r²SCAN gives full-Heusler Fe2MnSi a highest phonon frequency of 386 cm-1, a mean phonon frequency of 268 cm-1, a Debye temperature of the mean phonon frequency of 515 K, a widest phonon gap of 0 cm-1, a zero point energy of 49.9 meV/atom and an isochoric specific heat at 298 K of 0.443 J/(g K).

r²SCAN predicts that Bi2O2(SO3) (space group #1) has an energy above hull of 102 meV/atom, a cohesive energy of 4.02 eV/atom, a density of 7.58 g/cm³ and a formation energy with spin-orbit coupling of -1.193 eV/atom.